crystal	space group	case	method	remark	result	observed
a-Hf0.7Si0.3O2 deposited on 4H-SiC	-	-	r²SCAN with hybrid band edges	a learned potential made the glass	valence-band edge of 4H-SiC above that of Hf0.7Si0.3O2 2.46 eV	-
AlSb/GaSb interface on AlSb(110)	-	-	HSE06 with spin–orbit coupling	-	conduction-band edge of GaSb above that of AlSb -0.607 eV; valence-band edge of AlSb above that of GaSb -0.495 eV; computed band gap of AlSb 1.54 eV; computed band gap of GaSb 0.441 eV	the interface of GaSb with AlSb: conduction band offset 0.487 eV (AlSb's edge is the higher, 300 K), valence band offset 0.4 eV (in size, superlattice, photoemission)
SrSc2Te4	Pnma	-	DD-RSH-CAM with spin-orbit coupling	-	computed energy band gap 1.1 eV	-
Pnma SrCaSn(001) on Cmc21 Bi2GeO5(110)	-	-	r²SCAN+rVV10	-	W_sep 1.74 J/m^2; shortest interfacial contact distance 2.41 Å; interfacial dipole energy 0.288 eV	-
NaTaO3/AgNb0.5Ta0.5O3 interface on SrTiO3(001)	-	-	a dielectric-dependent hybrid with spin–orbit coupling	this method failed a lab check: barrier for electrons	conduction-band edge of AgNb0.5Ta0.5O3 above that of NaTaO3 -0.707 eV	-
Pm-3m SrTl(110) on P21/c SrNb2O6(010)	-	-	r²SCAN+rVV10	-	shortest interfacial contact distance 2.47 Å; interfacial dipole energy -0.381 eV	-
cubic Cu(111)/orthorhombic CaBr2(010) interface	-	-	r²SCAN+rVV10 with HSE06 band edges	this method failed a lab check: a barrier's change between two metals on one substrate	barrier height ΦBn 2.77 eV; barrier height ΦBp 3.12 eV	-
orthorhombic ScGe(001) deposited on orthorhombic AlGaN2(010) [wurtzite (10-10)]	-	-	r²SCAN+rVV10	this method failed a lab check: work of separation	W_sep 2.58 J/m^2	-
Pnma NiGe(101) on Fd-3m Ge(111)	-	-	r²SCAN+rVV10 with HSE06 band edges	this method failed a lab check: a barrier's change between two metals on one substrate	barrier height ΦBn 0.802 eV; barrier height ΦBp -0.131 eV	NiGe on Ge: Schottky barrier for electrons 0.51 eV (single crystal, (100) face, n-type, P incorporated at interface, current-voltage), Schottky barrier for holes 0.1 eV (film, 298 K, no sulfur segregation, approximate, I-V thermionic emission)
film of Be on GaAs(110)	-	-	r²SCAN with HSE06 band edges	this method failed a lab check: a barrier's change between two contacts on one III–V crystal; this method failed a lab check: a barrier's change between two nitrides or other such compounds on Si or Ge	barrier height ΦBn 0.396 eV; barrier height ΦBp 0.829 eV	Be on GaAs: Schottky barrier for electrons 0.82 eV (298 K, vacuum-cleaved surface, capacitance intercept)
hexagonal CuI(10-10)/tetragonal SnO2(110) heterointerface	-	-	r²SCAN+rVV10 with HSE06 band edges	-	valence-band edge of CuI above that of SnO2 2.59 eV; conduction-band edge of CuI above that of SnO2 2.33 eV	-
orthorhombic SrN6(113)/monoclinic In2Ge2O7(010) heterointerface	-	-	r²SCAN+rVV10 with HSE06 band edges	-	valence-band edge of SrN6 above that of In2Ge2O7 0.681 eV; conduction-band edge of SrN6 above that of In2Ge2O7 1.72 eV	-
Pt2PdSc4	R-3m	partner: sapphire(0001)	a learned potential, on a structure that it relaxed and DFT didn't	-	MLIP work of adhesion to sapphire(0001) (MLIP-relaxed, not DFT-relaxed) 3.23 J/m^2	-
cubic Xe(100) deposited on cubic CaSe(100)	-	-	r²SCAN+rVV10	-	W_sep 0.216 J/m^2; shortest interfacial contact distance 3.53 Å; interfacial dipole energy -0.560 eV	-
monoclinic YNbO4(22-1) deposited on trigonal SrMg2As2(0001)	-	-	r²SCAN+rVV10	-	W_sep 0.934 J/m^2; shortest interfacial contact distance 1.89 Å; interfacial dipole energy 0.180 eV	-
NiTaSi	Pnma	-	r2SCAN	-	W_adh with Ni(001) (DFT, r²SCAN) 4.73 J/m^2	-
cubic Cu(110) deposited on hexagonal SrIn2P2(0001)	-	-	r²SCAN+rVV10	this method failed a lab check: work of separation	W_sep 2.42 J/m^2	-
hexagonal Cd(0001)/tetragonal AgInS2(103) interface	-	-	r²SCAN+rVV10 with HSE06 band edges	this method failed a lab check: a barrier's change between two metals on one substrate	barrier height ΦBn 0.468 eV; barrier height ΦBp 0.986 eV	-
F-43m VFeSb(110) on F-43m InP(110)	-	-	r²SCAN+rVV10	-	W_sep 2.39 J/m^2; shortest interfacial contact distance 2.19 Å; interfacial dipole energy -0.0793 eV	-
a-Si0.7Ti0.3O2 deposited on GaN	-	-	r²SCAN with hybrid band edges	a learned potential made the glass; this method failed a lab check: barrier for electrons	conduction-band edge of Si0.7Ti0.3O2 above that of GaN 1.64 eV	-
P63/mmc Tb(0001) on P63mc AlN(0001)A	-	-	r²SCAN+rVV10	-	shortest interfacial contact distance 2.27 Å; interfacial dipole energy 0.283 eV	-
monolayer GeSe on RhTe2	-	-	r²SCAN+rVV10 with HSE06 band edges	this method failed a lab check: a barrier's change between two contacts, against spectra	barrier height ΦBn 1.54 eV; barrier height ΦBp 0.334 eV	-
R-3m RbPrSe2(0001) on P21/c Ba2Bi2O5(10-1)	-	-	r²SCAN+rVV10 with HSE06 band edges	4f levels left out	valence-band edge of RbPrSe2 above that of Ba2Bi2O5 0.884 eV; conduction-band edge of RbPrSe2 above that of Ba2Bi2O5 0.670 eV	-
tetragonal HfSiO4(101)/hexagonal BN(0001) heterointerface	-	-	r²SCAN+rVV10 with HSE06 band edges	-	valence-band edge of HfSiO4 above that of BN 0.0629 eV; conduction-band edge of HfSiO4 above that of BN 1.84 eV	-